We ran HISS on a vacant O site near the boundary between a nitrided SiO2 film and the polar faces of the 4H polytype of SiC (0.6 Å into the amorphous SiO2 from interface 2, the C face, (000-1), of 4H-SiC against nitrided SiO2, total charge 0, reaction: Si-C + H2O → Si-OH + H-C) (remark: one path at one site in one model; an end point may not be fully relaxed; may include a change elsewhere in the stack; the path dips below its start; not checked against measurements) and found that its initial-state energy relative to the isolated neutral site and gas-phase H2O is 0.64 eV. When an O vacancy near the interface of amorphous HfO2 on amorphous SiO2 (model 2) (1.2 Å into the amorphous SiO2 from interface 1, total charge 0, reaction: Si-Si + H2O → Si-OH + H-Si) is calculated with HISS (remark: one path at one site in one model; not checked against measurements), the initial-state energy relative to the isolated neutral site and gas-phase H2O is -0.20 eV, the transition-state energy, ETS, with the bare neutral site and H2O in the gas phase as the energy zero is 2.04 eV and the final-state energy, EFS, with the bare neutral site and H2O in the gas phase as the energy zero is -0.49 eV.